crystal, functional, "shortest interfacial C–Mo bond, adsorbate C to surface Mo [Å]", "shortest interfacial O–Mo bond, adsorbate O to surface Mo [Å]", d_max(C-C) within the adsorbate [Å], C-O bond length of the adsorbed species [Å]
CH3C(O)CHCCH2 adsorbate on Mo(321), rev-vdW-DF2, 2.19, 2.10, 1.51, 1.38